DFT results

PBEsol run on BiSr2Br2 (I4/mmm, #139) finished: softest optical mode frequency at q = 0 (negative if unstable) = 28.00 cm⁻¹
MACE-MPA-0+D3(BJ) (machine-learned potential) run on GaInTe3 (P2_1/m, #11) finished: softest optical mode frequency at q = 0 (negative if unstable) = 19.16 cm⁻¹
SevenNet-0 (machine-learned potential) run on Nb4ZnSnC2 (P-6m2) finished: softest optical mode frequency at q = 0 (negative if unstable) = 46.07 cm⁻¹
PBEsol run on AlRu4Nb3 (Cmmm, #65) finished: softest optical mode frequency at q = 0 (negative if unstable) = 60.87 cm⁻¹